At the r²SCAN + spin-orbit coupling level, PbKCsF6 (P312) shows a VB spin splitting of 38 meV, a k-linear spin-splitting coefficient of the valence band of 0.35 eV Å and a spin splitting Δ_CB of 0.00 meV.
According to r2SCAN meta-GGA, Ga4CoY2Ge2 (I4/mmm) has a n(Ga 4p) per atom summed over filled states of 2.0, an occupied Ga 4p band centre relative to E_F of -4.17 eV, a n(Ge 4s) per atom summed over filled states of 1.3, an occupied Ge 4s band centre relative to E_F of -8.63 eV, a n(Ge 4p) per atom summed over filled states of 2.9 and an occupied Ge 4p band centre relative to E_F of -2.77 eV.
According to r²SCAN+rVV10, Cs3Li2CeCl9 (P-3m1) has an electron DOS mass m_de of 31 m_0, an effective DOS N_c (T = 300 K) of 4.4e+21 cm⁻³, a ΔE to next CB of 0.18 eV, an effective hole mass of 2.9 m_0, a hole density-of-states effective mass of 6.4 m_0 and a valence-band effective DOS at 300 K of 4.1e+20 cm⁻³.
At the r²SCAN+rVV10 level, C20H24Mo2N2O8 (P-1) shows a single-crystal elastic constant C24 of 3.6 GPa, a single-crystal elastic constant C25 of -7.2 GPa, a single-crystal elastic constant C26 of -2.1 GPa, a single-crystal elastic constant C34 of 3.4 GPa, a single-crystal elastic constant C35 of -1.2 GPa and a single-crystal elastic constant C36 of -6.2 GPa.
At the r2SCAN meta-GGA level, Sn3AlSr (C2/m) shows an interband imaginary permittivity ε″ at 0.5 eV of 90, an interband imaginary permittivity ε″ at 0.75 eV of 60, an interband imaginary permittivity ε″ at 1 eV of 47, an interband imaginary permittivity ε″ at 1.25 eV of 34, an interband imaginary permittivity ε″ at 1.5 eV of 27 and an interband imaginary permittivity ε″ at 2 eV of 23.
At the r²SCAN+U level, Al3FeSr2O8 (P21) shows a single-crystal elastic constant C44 of 47.5 GPa, a single-crystal elastic constant C55 of 54.1 GPa, a single-crystal elastic constant C66 of 36.7 GPa, a single-crystal elastic constant C15 of 6.5 GPa, a single-crystal elastic constant C25 of -2.6 GPa and a single-crystal elastic constant C35 of 0.7 GPa.
According to r2SCAN meta-GGA, PdNiLa4 (P4/mcc) has a n(La 5d) per atom summed over filled states of 2.3, an occupied La 5d band centre relative to E_F of -1.39 eV, a n(La 4f) per atom summed over filled states of 0.1, an occupied La 4f band centre relative to E_F of -1.36 eV, a n(Ni 3d) per atom summed over filled states of 8.8 and an occupied Ni 3d band centre relative to E_F of -1.90 eV.
At the r2SCAN meta-GGA level, RhZr2Mg (P4mm) shows a mean atomic volume of 19.7 Å3/atom.
According to r2SCAN meta-GGA, GaZn2Ni (P63/mmc) has a V_zz at the Ni nucleus of -2.21 ×10²¹ V/m², an EFG asymmetry parameter η at the Ni site of 0.00, an absolute value of eQV_zz/h at the nickel nucleus of 8.65 MHz, a highest ν_NQR(Ni) of 4.33 MHz, a V_zz at the Zn nucleus of -2.51 ×10²¹ V/m² and an EFG asymmetry parameter η at the Zn site of 0.00.
At the r2SCAN meta-GGA level, Ag3Pt (Pm-3m) (remark: metallic, and in good metals electrons carry most of the heat) shows a κ_el at 300 K from the Wiedemann–Franz relation of 280 W/m-K, a bulk/shear modulus ratio of 3.81, a longitudinal wave velocity of 3.78 km/s, a speed of sound (transverse waves) of 1.66 km/s, a mean sound speed of 1.88 km/s, a Θ_D of 219 K and a glass limit of κ_lat of 0.61 W/m-K.
At the r2SCAN meta-GGA level, Heusler Ni2ZrIn (Fm-3m) (remark: metallic, and in good metals electrons carry most of the heat) shows a κ_el at 300 K from the Wiedemann–Franz relation of 16 W/m-K, a bulk/shear modulus ratio of 2.62, a longitudinal wave velocity of 5.16 km/s, a speed of sound (transverse waves) of 2.60 km/s, a mean sound speed of 2.91 km/s, a Θ_D of 349 K and a glass limit of κ_lat of 0.93 W/m-K.
According to r2SCAN meta-GGA, AlAuNi (I4mm) has a Bader volume averaged over Ni sites of 14.8 Å³, a Bader volume averaged over Au sites of 20.7 Å³ and a Bader volume averaged over Al sites of 5.7 Å³.